Simulation summary

[r²SCAN+rVV10] BiMgO2Br in P4mm: ρ = 6.06 g/cm^3, E_compound − E_competing phases = 78 meV per atom